First-principles data

amorphous SiO2 with 4.1 OH/nm², reaction [C5H9O2]* + Hf(NMe2)4 → NMe2* + [C5H9O2]Hf(NMe2)3 (Hf(NMe2)4 = tetrakis(dimethylamido)hafnium) at a full inhibitor layer of pivalic acid (bound by tBuCOOH + OH* → C5H9O2* + H2O; 2.8 per nm²), less one molecule per cell,, surface cell area 1.45 nm², p = 10 Pa by transition-state theory on HSE06-D3(BJ)//r2SCAN+rVV10 (remark: not checked against measurements; an unconfirmed saddle; one patch of a glass that a learned potential made; the separated products may be too high; the slab has a lower form; with estimated vibrations) → lg(r_net / s⁻¹) per site, competing pathways excluded, T = 150 °C -11.9, lg(r_net / s⁻¹) per site, competing pathways excluded, T = 250 °C -10.7, lg(r_net / s⁻¹) per site, competing pathways excluded, T = 350 °C -9.8